Task: estimate the HSE result for zirconium silicate (I41/amd).
Answer: calculated E_gap 6.4 eV
As measured, it has a band gap of 6.5 eV (body-centred tetragonal, approximate).

Task: estimate the optB88-vdW result for Ge2S3Te (Pm).
Answer: calculated E_gap 0.0 eV

Q: What does HSE06+D3 give for CuNCO (Cmcm)?
A: The calculated E_gap is 3.2 eV.

Q: What does B1WC give for Cd3ZnSTe3 (R3m)?
A: The calculated E_gap is 1.1 eV.